## RuCp2 adsorbed on Ru(0001) precovered with 10.1 O per nm², 1.59 nm² cell
r²SCAN+rVV10//rev-vdW-DF2 results
remark: the same calculation in rev-vdW-DF2 missed its lab check on clean surfaces; includes a transfer of charge that depends on the cell, and is probably overstated
adsorption energy (negative if bound): -0.96 eV

## native oxide of molybdenum, modeled as amorphous MoO3 with 4.1 OH per nm², MoCl5 adsorbed on a full inhibitor layer of 3-hexyne (bound by hexyne + H* → C6H11*; 2.7 per nm²), 1.46 nm² surface unit cell, gas-phase pressure of 10 Pa
transition-state theory on optB88-vdW//r²SCAN+rVV10 results
remark: not checked against measurements; one patch of a glass that a learned potential made; with estimated vibrations
log10 of the equilibrium fractional coverage by the intact molecule, ignoring reactions (400 °C): -7.8